compound; space group; theory; oxygen adsorption energy E_ads using this trial's XC functional [eV]
layered perovskite Sr2Nb2O7 (010); Cmc21; DFT (r2SCAN); 3.28